r2SCAN gives an O atom (bonded to 2 In and 1 Ga; 2.83 Å from the defect) at an O vacancy holding two H (charge +2; as one H on metal and a hydroxyl; the missing O was bonded to 3 In and 1 Ga; nearest metals Ga at 1.9 Å, In at 2.3 Å, In at 2.4 Å, In at 2.6 Å and In at 3.5 Å) in low-density amorphous InGaZnO4 (5.53 g/cm³) (remark: not checked against measurements; a learned potential made the glass; includes a lasting rearrangement of the glass; without the cell's charged background, about 0.2 eV higher per unit of positive charge; with the core hole its sign may differ) an O 1s binding energy shift in the initial-state approximation, relative to the O mean in the pristine film of -0.09 eV and a change in the atom's initial-state O 1s binding energy on introducing the defect of 0.14 eV.